an As vacancy near the interface of Al2O3 on cation-terminated In0.5Ga0.5As(001), 4.9 Å into the In0.5Ga0.5As from interface 1, the upper cation-terminated (001) face of In0.5Ga0.5As against Al2O3, at a site bonded to 2 Ga + 2 In by HSE06 (remark: one site in one model; one charge is only metastable; includes a wider rearrangement of the stack; this method missed its lab check) → ε(+1/-1) − E_VBM, In0.5Ga0.5As 0.77 eV, E_C − E_t (+1/-1, In0.5Ga0.5As) -0.25 eV, defect level (+1/-1) above E_V of a-Al2O3 3.16 eV, CTL (+1/-1) depth below the a-Al2O3 CBM 2.28 eV, ε(-1/-2) − E_VBM, In0.5Ga0.5As 1.17 eV, E_C − E_t (-1/-2, In0.5Ga0.5As) -0.65 eV